When ZrMn5Al7 (Cm) is calculated with r²SCAN, the Fermi-level density of states is 0.56 per eV per atom.
We ran r²SCAN on AuSc5Se4 (I4/m) and found that its Fermi-level density of states is 0.31 per eV per atom.